Calculated properties

1. aqueous etch step in which water breaks the Si-H bond of Si(SiH3)(OH)2-H (cluster model for silicon) with the aid of NH3, plus 3 explicit H2O, etchant conc. 1 M, proceeding associatively on a path other than the lowest found: LC-ωPBE-D3(BJ)/SMD//B3LYP-D4 (remark: this method missed its lab check) effective activation Gibbs energy at 25 °C (maximum rise above the lowest preceding minimum, reactants included) 71.3 kJ/mol
2. aqueous cleavage of the Al-O bond of Al(OH)2(H2O)-OSi(OH)3 (a cluster model of a silicate of Al) by water (helped by NH3), hydrolysis reaction, 3 additional explicit waters, etchant concentration 1 mol/L: ωB97M-V/SMD//B3LYP-D4 (remark: this method missed its lab check; the metal has fewer neighbors than in many solids, so may react far more easily than its film; the metal may hold too few waters; ωB97M-V's barriers on metals are below measured ones; forms with a further bridge, which can be much lower, were left out) effective activation Gibbs energy at 25 °C (maximum rise above the lowest preceding minimum, reactants included) 69.9 kJ/mol, log10 k (Eyring, per bond, k in s⁻¹, 25 °C, 1 M etchant) 0.6
3. the aqueous cleavage of the Sn-O bond of Sn(OH)3-OSn(OH)3 (a cluster model of SnO2) by H2O2 (keeping its O-O bond), 3 further explicit waters, etchant at 1 mol/L, a path on which the metal first binds the new group: LC-ωPBE-D3(BJ)/SMD//B3LYP-D4 (remark: this method missed its lab check; the metal has fewer neighbors than in many solids, so may react far more easily than its film; the metal may hold too few waters; ωB97M-V's barriers on metals are below measured ones; forms with a further bridge, which can be much lower, were left out) effective activation Gibbs energy at 25 °C (maximum rise above the lowest preceding minimum, reactants included) 41.9 kJ/mol, log10 k (Eyring, per bond, k in s⁻¹, 25 °C, 1 M etchant) 5.5
4. borosilicate glass B-O scission by OH⁻ (aqueous, cluster model B(OH)2-OSi(OH)3), 1 additional explicit water molecule(s), etchant 1 mol/L, associative pathway: ωB97M-V/C-PCM//B3LYP-D4 (remark: this method missed its lab check; with so few waters the barrier may be far off) effective activation Gibbs energy at 25 °C (maximum rise above the lowest preceding minimum, reactants included) 51.5 kJ/mol, log10 k (Eyring, per bond, k in s⁻¹, 25 °C, 1 M etchant) 3.8
5. Si–N bond cleavage in the silicon nitride cluster model Si(OH)3-NH2 by F⁻ with NH4⁺ in aqueous solution, 3 explicit H2O added, c(etchant) = 1 mol/L, etchant parts already associated, a second alternative to the lowest path, associative: PBE0-D3(BJ)/SMD//B3LYP-D4 (remark: this method missed its lab check; ωB97M-V's Si-N barriers are far below those from measured etch rates) effective activation Gibbs energy at 25 °C (maximum rise above the lowest preceding minimum, reactants included) 41.0 kJ/mol
6. oxidation in aqueous solution of the Si-Si bond in SiHF-Si on an edge of a ten-silicon-atom cage capped with H, mimicking a (100) face, by H2O2 together with NH3, nonconcerted oxidation, 3 additional explicit H₂O, 1 M preformed etchant complex: ωB97M-V/C-PCM//B3LYP-D4 (remark: this method missed its lab check) effective activation Gibbs energy at 25 °C (maximum rise above the lowest preceding minimum, reactants included) 30.4 kJ/mol, log10 of the Eyring rate constant per bond (s⁻¹) at 25 °C and 1 M preassociated etchant 7.5
7. oxidation of the In–As bond in In(OH)2(H2O)-AsH2 (a cluster model of InAs) by aqueous H2O2 in the presence of H3O⁺, nonconcerted oxidation, 3 additional explicit H₂O, 1 M preformed etchant complex: r2SCAN-D4/SMD//B3LYP-D4 (remark: this method missed its lab check; B3LYP-D4 and ωB97M-V disagree, so the saddle may be misplaced; the metal has fewer neighbors than in many solids, so may react far more easily than its film; the metal may hold too few waters; ωB97M-V's barriers on metals are below measured ones) effective activation Gibbs energy at 25 °C (maximum rise above the lowest preceding minimum, reactants included) 57.5 kJ/mol, log10 of the Eyring rate constant per bond (s⁻¹) at 25 °C and 1 M preassociated etchant 2.7
8. aqueous etch step in which water breaks the Si-H bond of Si(SiH3)2F-H (cluster model for silicon) with the aid of H3PO4, 1 M etchant, 3 more waters treated explicitly, associative channel: PBE0-D3(BJ)/SMD//B3LYP-D4 (remark: this method missed its lab check) effective activation Gibbs energy at 25 °C (maximum rise above the lowest preceding minimum, reactants included) 82.2 kJ/mol, log10 k (Eyring, per bond, k in s⁻¹, 25 °C, 1 M etchant) -1.6
9. the aqueous cleavage of the Si-O bond of Si(CH2CH2CF3)(CH3)2-OSiH3 (a cluster model of a silylated oxide or low-k film) by water (helped by H3PO4), 3 further explicit waters, etchant at 1 mol/L, direct path with no adduct: ωB97M-V/C-PCM//B3LYP-D4 (remark: this method missed its lab check) effective activation Gibbs energy at 25 °C (maximum rise above the lowest preceding minimum, reactants included) 114.8 kJ/mol, log10 k (Eyring, per bond, k in s⁻¹, 25 °C, 1 M etchant) -7.3
10. hydrolysis of the Hf–O bond in the HfO2 cluster model Hf(OH)3-OHf(OH)3 by H2O in aqueous solution, hydrolysis route, +1 explicit H2O, neat water: ωB97M-V/SMD//B3LYP-D4 (remark: this method missed its lab check; the metal has fewer neighbors than in many solids, so may react far more easily than its film; the metal may hold too few waters; ωB97M-V's barriers on metals are below measured ones; forms with a further bridge, which can be much lower, were left out) effective activation Gibbs energy at 25 °C (maximum rise above the lowest preceding minimum, reactants included) 46.1 kJ/mol, log10 of the pseudo-first-order Eyring rate constant per bond in s⁻¹ at 25 °C in pure water 4.7
11. the aqueous cleavage of the Si-N bond of Si(CH3)2(NH2)-NHSiH3 (a cluster model of SiCN) by HO2⁻ (keeping its O-O bond), 3 further explicit waters, etchant at 1 mol/L, associative path: LC-ωPBE-D3(BJ)/SMD//B3LYP-D4 (remark: this method missed its lab check; ωB97M-V's Si-N barriers are far below those from measured etch rates) effective activation Gibbs energy at 25 °C (maximum rise above the lowest preceding minimum, reactants included) 80.6 kJ/mol, log10 k (Eyring, per bond, k in s⁻¹, 25 °C, 1 M etchant) -1.3
12. F⁻-induced cleavage of the Si-C bond of SiF3-CH2NH2 in water (cluster model of an as-deposited or plasma-treated low-k film), 1 M etchant, 3 more waters treated explicitly, associative channel: DLPNO-CCSD(T)/CBS//B3LYP-D4 plus ωB97M-V/SMD solvation (remark: this method missed its lab check) effective activation Gibbs energy at 25 °C (maximum rise above the lowest preceding minimum, reactants included) 116.7 kJ/mol, log10 k (Eyring, per bond, k in s⁻¹, 25 °C, 1 M etchant) -7.7